Formula  Symmetry  System  lab value  Theory  Result
Zr9Ta3Pd32Al14 intermetallic  #35  -  -  r2SCAN  E_f -0.79 eV per atom
gadolinium tungsten oxide (Gd2WO6)  #19  -  -  r2SCAN  density 8.15 g/cm³; energy relative to competing phases 8 meV per atom; cohesive energy (E_coh) 6.91 eV per atom
Sn2OI2 (1 1 -2)  #12  -  -  r²SCAN+rVV10  E_vac − E_CBM (semilocal DFT) 3.48 eV; ionisation energy I at the semilocal level 4.89 eV
AcFeGe2O7  P3121  -  -  r²SCAN+U  G-modulus 44 GPa; Young modulus 114 GPa
hafnium tantalum silicide (HfTa3Si2)  #42  (1 1 0)-oriented surface  -  r2SCAN  E_surf 2.54 J/m2
ordered CsLiSe0.5S0.5  #51  -  -  HSEsol  net magnetic moment μ 0.00 Bohr magnetons per atom
silver vanadium tungsten oxide (AgVWO6)  #2  gap: HSE06, wavelength: 380, thickness: 500  -  r²SCAN with independent particles and HSE06's gap, at long wavelengths  static refractive index in the independent-particle approximation 2.29; static birefringence Δn (IPA) 0.344
Hg2Ta2O7 pyrochlore  -  -  band gap = 1.8 eV (n-type electrode)  DD-RSH-CAM with spin-orbit coupling  calculated E_g 2.69 eV
lithium manganese oxide (Li5Mn6O16)  #155  -  -  r2SCAN  net magnetic moment μ 0.56 Bohr magnetons per atom
beryllium hafnium zirconium chloride (BeHf4Zr2Cl12)  #2  -  -  HSE06  calculated E_g^dir 1.61 eV
titanium gold carbide (Ti3Au3C2)  #194  -  -  r2SCAN  E_f -0.69 eV per atom
radium copper oxide (RaCuO2)  #131  -  -  r²SCAN+U  maximum atomic magnetic moment μ_max 0.50 μB; net magnetization 0.00 T; energy of the lowest non-ferromagnetic order relative to the ferromagnetic state -92 meV per magnetic atom